RPBE//rev-vdW-DF2 gives CHCN(ads) → CH(ads) + CN(ads) on Mo(110) (remark: not checked against measurements) a reaction energy (each species adsorbed separately) of -0.98 eV.